{"compound": "SiH(OH)₂-GeH₃ + NH₄⁺/F⁻ (aqueous Si–Ge cleavage, SiGe cluster model)", "system": "associative mechanism, 3 additional explicit waters, preformed etchant complex at 1 mol/L", "method": "PBE0-D3(BJ)/SMD//B3LYP-D4", "remark": "this method missed its lab check", "Gibbs energy of the reactant complex relative to the separated reactants (25 °C) [kJ/mol]": 3.8, "Gibbs energy of the first transition state relative to the separated reactants (Si-F forms, 25 °C) [kJ/mol]": 34.9, "Gibbs energy of the first intermediate relative to the separated reactants (adduct, 25 °C) [kJ/mol]": 28.6, "Gibbs energy of the second transition state relative to the separated reactants (Si-Ge breaks, 25 °C) [kJ/mol]": 35.1, "Gibbs energy of the second intermediate relative to the separated reactants (with the bond broken and a new group on the center, 25 °C) [kJ/mol]": 9.6, "Gibbs energy of the third transition state relative to the separated reactants (H transfer, 25 °C) [kJ/mol]": 14.9}
{"compound": "aqueous cleavage of the Si-H bond of SiF3-H by F⁻ with NH4⁺", "system": "associative mechanism, 3 additional explicit waters, preformed etchant complex at 1 mol/L", "method": "LC-ωPBE-D3(BJ)/SMD//B3LYP-D4", "remark": "this method missed its lab check", "Gibbs energy of the reactant complex relative to the separated reactants (25 °C) [kJ/mol]": 31.7, "Gibbs energy of the first intermediate relative to the separated reactants (adduct, 25 °C) [kJ/mol]": -26.4, "Gibbs energy of the second transition state relative to the separated reactants (Si-O forms, 25 °C) [kJ/mol]": -8.1, "Gibbs energy of the second intermediate relative to the separated reactants (adduct, 25 °C) [kJ/mol]": -13.1, "Gibbs energy of the third transition state relative to the separated reactants (Si-H breaks and 3 H transfers, 25 °C) [kJ/mol]": 35.4, "Gibbs energy of the product complex relative to the separated reactants (25 °C) [kJ/mol]": -112.0}